First-principles data

optB88-vdW//rev-vdW-DF2 run on reaction Mo((CH3)3CN)2(N(CH3)2)2* → Mo((CH3)3CN)2(N(CH3)2)* + N(CH3)2* on Mo(110) (remark: the same calculation in rev-vdW-DF2 missed its lab check) finished: transition-state energy relative to the adsorbed reactant = 0.68 eV, transition-state energy referenced to the vapor-phase reactant = -4.01 eV
optB88-vdW//rev-vdW-DF2 run on CH2C* → CH2* + C* on Ru(10-15) (remark: the same calculation in rev-vdW-DF2 missed its lab check) finished: transition-state energy relative to the adsorbed reactant = 1.30 eV
rev-vdW-DF2 run on the reaction Ir(acac)3* → Ir(CH3C(O)CC(CH3)O)(acac)2* + H* on Ir(111) precovered with 7.4 Si per nm², 1.61 nm² cell, acac: acetylacetonate (remark: this method missed its lab check on clean surfaces' barriers) finished: transition-state energy relative to the adsorbed reactant = 0.85 eV, transition-state energy referenced to the vapor-phase reactant = -1.29 eV, ΔE_TS relative to the clean surface (gas-phase reference for both) = 0.44 eV
rev-vdW-DF2 run on the reaction CCHCHC(O)CHC* → CHCHC* + CCHCO* on Rh(111) (remark: this method missed its lab check) finished: transition-state energy relative to the adsorbed reactant = 0.86 eV